formula	space group	case	measured	theory	remark	result
Zr3Sb4	I4/mmm	-	-	PBEsol	-	formation energy from the elements -0.64 eV per atom
Sc6In2N (111) surface	Fm-3m	film 10.3 angstroms in thickness	-	HISS	doubtful: it includes the strain energy of another functional's geometry	surface energy 1.19 J m-2
Ca6CuPd2Au3	Cmmm	-	-	HSE06	-	formation energy from the elements -0.62 eV per atom
GaAl4As3Sb2 (100) surface	I-4m2	film 6.2 angstroms in thickness	-	PET-MAD-S 1.6 (machine-learned potential)	-	surface energy 0.73 J m-2
BaAg2Bi2	Cmme	In_Bi center (5-fold site), substitution level 1/12	-	PBEsol	-	cell parameter along the c axis 11.73 angstrom; ⟨dNN⟩ (dopant site, 5-fold coordination) 2.735 angstrom; ΔV/V (per-atom volumes) -0.691 %
CaMg2Cu2 (100) surface	I4/mmm	film 4.2 angstroms in thickness	-	r²SCAN	-	mean NN distance 2.579 angstrom; slab thickness d between the centres of the outermost atoms 2.225 angstrom; shortest interatomic distance 2.352 angstrom
GeBiTe3	P-31m	-	-	rMS-RPBEl	doubtful	average electron effective mass 0.10 mₑ
MnPdNiGa (100) surface	I-4m2	film 9.5 angstroms in thickness	-	MGGAC	-	E_vac − EF 4.41 eV
MgRuIrSn	F-43m	Sb substituting for Sn, 12.5% Sb	-	r²SCAN	-	a-axis length 6.288 angstrom; ⟨dNN⟩ (dopant site, 8-fold coordination) 2.697 angstrom; ΔV/V (per-atom volumes) -0.176 %
Y3Ni8Ga	Cm	neutral V_Y center (next to 3 Ga, 12 Ni and 1 Y), 36 atoms/cell	-	r²SCAN	-	average outward breathing displacement of the defect's nearest neighbours -0.199 angstrom; largest host-atom relaxation distance 0.888 angstrom
Mg3Ag7Ga2	I4/mmm	neutral V_Ga center, 24-atom supercell, referenced to the pure elements	-	r²SCAN	-	defect formation enthalpy ΔHf 1.03 eV
ZnMoN2 (11-20) surface	P63/mmc	film 4.3 angstroms in thickness	-	PBEsol	-	surface energy 2.67 J m-2
Hf2Ir (001) surface	I4/mmm	film 20.8 angstroms in thickness	-	MACE-MPA-0 (machine-learned potential)	-	surface energy 1.75 J m-2
In6P2As3Sb	P-4m2	neutral Sb-on-As antisite (site 2 of 2), 24-atom cell, from the pure elements	-	PET-OMat-S (machine-learned potential)	-	defect formation enthalpy ΔHf 0.43 eV
Fe5CoNi4	P4/mmm	-	-	PET-OMat-S (machine-learned potential)	-	single-crystal elastic constant C44 109.2 GPa; VRH Poisson's ratio 0.302; vL (polycrystal) 5.526 km s⁻¹; isotropic aggregate VS 2.941 km s⁻¹; Debye characteristic temperature from elastic data 437.3 K
HgZn2S3 (110) surface	P21	film 11.4 angstroms in thickness	-	LDA	-	EA 4.51 eV
ScHf2Rh4Zn	R-3m	Cd_Zn center, substitution level 1/4	-	HSE06	-	substitution energy 0.56 eV
ordered Cd0.25Hg0.75Te	R3m	Li_Hg center (site 2 of 3), substitution level 1/12	-	PBEsol	-	substitution energy -0.77 eV
Cd2ZnSeTe2 (010) surface	Cm	film 6.6 angstroms in thickness	-	HSE03	-	calculated band gap 2.21 eV
Zn3S2Te	P63mc	-	-	PBEsol	-	V/N 21.9 Å3/atom
Sr2Zn2InGa5	C2	-	-	LDA	doubtful: it includes the strain energy of another functional's geometry	ΔH_mix relative to SrZnIn3 (I4mm) and SrZnGa3 (I4mm) 8.757 meV per atom
K2Pb2Ge2O7	P-3	neutral O vacancy (2-fold site), 26-atom cell, from the pure elements	-	PBEsol	-	defect formation enthalpy ΔHf 3.39 eV
Th2Al2C3	Pnnm	-	-	optB86b-vdW	-	DOS within ~0.4 eV of EF 0.176 states/eV per atom
ReO3	P6/mmm	-	ReO3 (Pm-3m): formation enthalpy -589.1 kJ/mol (298 K)	r²SCAN	-	formation energy from the elements -1.37 eV per atom